crystal	case	method	remark	result
Ti(CH3CH(CH3)O)3 adsorbed on Si/Ti-terminated Ti5Si3(0001)	-	r2SCAN+rVV10//rev-vdW-DF2	the same calculation in rev-vdW-DF2 missed its lab check; run without spin, with rev-vdW-DF2's change with spin added; the program warned about an electronic state	ΔE_form (ref. Ti(s), CH4(g), H2O(g), H2(g)) -0.08 eV
Ta(HCl)(NH2) adsorbed on N-terminated ε-TaN(10-11)	-	RPBE//rev-vdW-DF2	the same calculation in rev-vdW-DF2 missed its lab check; some starts fell apart, so it may be short-lived	ΔE_form (ref. Ta(s), HCl(g), NH3(g), H2(g)) -0.23 eV
F occupying the oxygen site in a-InGaZnO4	at an O site originally bonded to In at 2.05 Å, In at 2.06 Å, In at 2.12 Å, Fermi level at the conduction band minimum, against ½F2 and ½O2	DFT (r2SCAN)	a learned potential made the glass; not checked against measurements; one site in one model; in a larger cell the conduction band may take its electrons; includes a lasting rearrangement of the glass	energy of formation for charge state -1 1.64 eV
Pt(CH2)(CH3)2Cp adsorbed on Si-terminated PtSi(011) (axes b < a < c)	-	optB88-vdW//rev-vdW-DF2	the same calculation in rev-vdW-DF2 missed its lab check	formation energy with Pt(s), CH4(g) and H2(g) as reference states 6.81 eV
atomic O adsorbed on Ir(211)	-	r2SCAN+rVV10//rev-vdW-DF2	the same calculation in rev-vdW-DF2 missed its lab check	ΔE_form (ref. H2O(g) and H2(g)) -0.23 eV
SiBrI2 adsorbate on NbSi2(10-12), Si-terminated	-	optB88-vdW//rev-vdW-DF2	the same calculation in rev-vdW-DF2 missed its lab check	formation energy relative to HBr(g), SiH4(g), HI(g) and H2(g) -3.62 eV
N_O defect in a-In-Ga-Zn-O with a cation ratio of In:Ga:Zn = 2:3:1	at an O site originally bonded to Ga at 1.83 Å, Ga at 1.87 Å, In at 2.16 Å, Fermi level at the conduction band minimum, against ½N2 and ½O2	HISS	a learned potential made the glass; not checked against measurements, and a related check on crystals missed; a single hole may be bound too weakly; one site in one model	energy of formation for charge state 0 5.02 eV
CH3C(C)O/Mo(321)	-	optB88-vdW//rev-vdW-DF2	the same calculation in rev-vdW-DF2 missed its lab check	formation energy taking CH4(g), H2O(g) and H2(g) as reference states 1.08 eV
SiHCl2 adsorbed on Si-terminated CoSi2(111) precovered with 16.1 Si per nm²	1.12 nm² cell	RPBE//rev-vdW-DF2	the same calculation in rev-vdW-DF2 missed its lab check on clean surfaces	formation energy taking HCl(g), SiH4(g) and H2(g) as reference states -1.60 eV; change in adsorption energy relative to the clean surface (positive = weaker binding) 0.14 eV
CH2C(O)CHCC/Ru(10-11)	-	optB88-vdW//rev-vdW-DF2	the same calculation in rev-vdW-DF2 missed its lab check	formation energy taking CH4(g), H2O(g) and H2(g) as reference states 4.40 eV
PF2 adsorbed on CsCl-type RuSi(110) with Ru/Si termination	-	rev-vdW-DF2	this method missed its lab check	formation energy taking HF(g), PH3(g) and H2(g) as reference states -2.14 eV
Ti(CH3CH(CH3)O) adsorbed on Al-terminated γ-TiAl(110)	-	r2SCAN+rVV10//rev-vdW-DF2	the same calculation in rev-vdW-DF2 missed its lab check; the energy of spin polarization is rev-vdW-DF2's; the slab's lower magnetic state isn't used	ΔE_form (ref. Ti(s), CH4(g), H2O(g), H2(g)) 0.70 eV
interstitial H near the interface of amorphous HfO2 on amorphous SiO2	4.0 Å into the amorphous HfO2 from interface 2, bonded to 1 O at charge +1, bonded to 3 Hf at charge -1, Fermi level at the VBM of amorphous HfO2, against H2 molecules	hybrid DFT (HSE06)	one site in one model; the H stays a proton, with its electrons on the stack's own atoms; not converged with the cell's size; not checked against measurements	formation energy for a defect charge of 0 1.70 eV
SiFCH3 on Si-terminated tetragonal WSi2(112)	-	r2SCAN+rVV10//rev-vdW-DF2	the same calculation in rev-vdW-DF2 missed its lab check	formation energy relative to CH4(g), SiH4(g), HF(g) and H2(g) -1.79 eV
N on O's site in amorphous In-Zn oxide (In:Zn = 1:2)	at an O site originally bonded to Zn at 1.95 Å, Zn at 2.03 Å, In at 2.12 Å, In at 2.51 Å, Fermi level at the conduction band minimum, against ½N2 and ½O2	DD-PBE0	a learned potential made the glass; not checked against measurements, and a related check on crystals missed; one site in one model; includes a lasting rearrangement of the glass	energy of formation for charge state +1 5.53 eV
Al(N(CH3)2)(Me-amd) adsorbed on Al/Ir-terminated IrAl(110)	Me-amd: N,N'-dimethylacetamidinate	RPBE//rev-vdW-DF2	the same calculation in rev-vdW-DF2 missed its lab check	ΔE_form (ref. Al(s), CH4(g), NH3(g), H2(g)) 5.10 eV
SiN* on Al/Rh-terminated RhAl(110)	-	optB88-vdW//rev-vdW-DF2	the same calculation in rev-vdW-DF2 missed its lab check	formation energy taking NH3(g), SiH4(g) and H2(g) as reference states -0.12 eV
N_O defect in a-In-Ga-Zn-O with a cation ratio of In:Ga:Zn = 10:1:1	at an O site originally bonded to In at 2.11 Å, In at 2.18 Å, In at 2.20 Å, In at 2.44 Å, Fermi level at the conduction band minimum, against ½N2 and ½O2	HISS	a learned potential made the glass; not checked against measurements, and a related check on crystals missed; a single hole may be bound too weakly; one site in one model	energy of formation for charge state 0 4.67 eV
oxygen interstitial defect in amorphous In-Ga-Zn oxide of metal composition In:Ga:Zn = 1:3:2	at a site where it rests at charge 0 as a peroxide ion, with O bonded to Ga at 1.88 Å, Zn at 2.08 Å, and O bonded to Ga at 1.84 Å, Fermi level at the conduction band minimum, against ½O2	HSE06 (relaxed in HSE06)	a learned potential made the glass; not checked against measurements, and a related check on crystals missed; one site in one model	energy of formation for charge state 0 1.25 eV; energy of formation for charge state -1 0.15 eV; energy of formation for charge state -2 -1.40 eV
interstitial O in amorphous In-Ga-Zn oxide (In:Ga:Zn = 4:1:1)	at a site where it rests at charge 0 as a peroxide ion, with O bonded to Zn at 2.08 Å, In at 2.16 Å, and O bonded to In at 2.18 Å, In at 2.31 Å, Zn at 2.36 Å, Fermi level at the conduction band minimum, against ½O2	DD-PBE0	a learned potential made the glass; not checked against measurements, and a related check on crystals missed; one site in one model	energy of formation for charge state 0 0.63 eV; energy of formation for charge state -2 -0.99 eV
single H substituting for one O in amorphous Ga–Zn oxide of composition Ga:Zn = 1:5	mean over 3 sites with 2 Ga + 1 Zn around the site, Fermi level at the conduction band minimum, against ½O2 and ½H2	hybrid DFT (HSE06)	a learned potential made the glass; not checked against measurements	energy of formation for charge state +1 3.46 eV
Mo((CH3)3CN)(N(CH3)2)2 adsorbed on Mo/N-terminated β-Mo2N(001)	-	RPBE//rev-vdW-DF2	the same calculation in rev-vdW-DF2 missed its lab check	ΔE_form (ref. Mo(s), CH4(g), NH3(g), H2(g)) 8.42 eV
atomic Al adsorbed on Al/Ni-terminated NiAl(110) precovered with 12.2 Al per nm²	1.64 nm² cell	rev-vdW-DF2	this method missed its lab check on clean surfaces; the surface itself rearranges	formation energy, Al(s) reference -0.29 eV
adsorbed CH2NH2 on the Si-terminated (011) facet of IrSi (axes chosen so that b < a < c)	-	r2SCAN+rVV10//rev-vdW-DF2	the same calculation in rev-vdW-DF2 missed its lab check	formation energy taking CH4(g), NH3(g) and H2(g) as reference states 0.11 eV
Ni(CH3C(O)CHC(CH2)O)(acac) adsorbed on Ni(111)	acac: acetylacetonate	optB88-vdW//rev-vdW-DF2	the same calculation in rev-vdW-DF2 missed its lab check	ΔE_form (ref. Ni(s), CH4(g), H2O(g), H2(g)) 8.82 eV
V_O near the nitrided SiO2/polar-face 4H-SiC interface	4.3 Å into the amorphous SiO2 from interface 2, the C face, (000-1), of 4H-SiC against nitrided SiO2, at a site bonded to 2 Si, Fermi level at the VBM of 4H-SiC, against O2 molecules	DFT (r2SCAN)	one site in one model; not converged with the cell's size; not checked against measurements	formation energy for a defect charge of +2 6.39 eV
H interstitial at Si3N4/polar Al0.25Ga0.75N interfaces	1.4 Å into the amorphous Si3N4 from interface 1, the metal face, (0001), of Al0.25Ga0.75N against Si3N4, bonded to 1 N at charge +1, bonded to 1 Si at charge -1, Fermi level at the VBM of Al0.25Ga0.75N, against H2 molecules	DFT (r2SCAN)	one site in one model; the defect moves or rebonds away from this site; not checked against measurements	formation energy for a defect charge of -1 2.63 eV
SiIOH adsorbate on Mo5Si3(110), Si-terminated	-	optB88-vdW//rev-vdW-DF2	the same calculation in rev-vdW-DF2 missed its lab check	formation energy relative to H2O(g), SiH4(g), HI(g) and H2(g) -2.75 eV
N on O's site in amorphous In-Zn oxide (In:Zn = 5:1)	at an O site originally bonded to Zn at 1.87 Å, Zn at 1.91 Å, In at 2.03 Å, Fermi level at the conduction band minimum, against ½N2 and ½O2	hybrid DFT (HSE06)	a learned potential made the glass; not checked against measurements, and a related check on crystals missed; a single hole may be bound too weakly; one site in one model	energy of formation for charge state 0 4.54 eV
Al(N(CH3)3) adsorbed on Al-terminated θ-CuAl2(001)	-	optB88-vdW//rev-vdW-DF2	the same calculation in rev-vdW-DF2 missed its lab check	ΔE_form (ref. Al(s), CH4(g), NH3(g), H2(g)) 1.77 eV
substitutional fluorine impurity (F_O) in an amorphous oxide of In and Zn in the atomic ratio 2:1	at an O site originally bonded to Zn at 1.90 Å, In at 2.05 Å, In at 2.08 Å, Fermi level at the conduction band minimum, against ½F2 and ½O2	HISS	a learned potential made the glass; not checked against measurements; one site in one model; the ion has left its site, so it's more like an interstitial near a neutral vacancy; includes a lasting rearrangement of the glass	energy of formation for charge state -1 0.11 eV
atomic Co adsorbed on Co/Si-terminated CoSi(100) precovered with 9.4 SiCl per nm²	1.17 nm² cell	optB88-vdW//rev-vdW-DF2	the same calculation in rev-vdW-DF2 missed its lab check on clean surfaces	formation energy, Co(s) reference -0.46 eV; change in adsorption energy relative to the clean surface (positive = weaker binding) -1.54 eV